Computed values

Calculations on hexagonal AsS (P6$_{3}$/mmc, No. 194) with r2SCAN+D3(BJ) yield a density of states within about 0.2 eV of the Fermi level of 0.431 states/eV per atom, a mean Fermi velocity of 9.574 10⁵ m/s and an energy relative to the C2/c structure of 510.8 meV/atom.
Calculations on spinel MgTi$_{2}$O$_{4}$ with GFN1-xTB (tight binding) yield a volume of 9.2 Å³/atom.